## WNb (Pm-3m)
LDA results
average DOS within approximately ±0.2 eV of the Fermi level: 0.530 states/eV per atom
average electron speed at the Fermi level: 8.987 10⁵ m/s
isotropically averaged Drude plasma energy: 8.601 eV
⟨ρλ⟩ (orientational average): 6.444 10⁻¹⁶ Ω m²